Calculated properties

Task: estimate the DFT-PBE result for titanium carbide (TiC) in P6₃/mmc.
Answer: DOS within ~0.2 eV of E_F 0.128 states/eV per atom

Task: estimate the rev-vdW-DF2 result for a S dopant on a Se site (next to 3 W) in ordered W₀.₂₅Mo₀.₇₅Se₀.₅Te₁.₅ in P3m1 (1-in-6 replacement).
Answer: substitution energy -0.4 eV

Task: estimate the DFT-PBEsol result for a (010) slab of Cd-In compound CdIn in Cmmm (18.9 Å thick layer) (remark: doubtful).
Answer: DOS(E_F) 0.434 states/eV per atom

Task: estimate the DFT-HSE06 result for a (100) slab of Cs₂FI in P4/mbm (8.7 Å thick layer).
Answer: EA 0.8 eV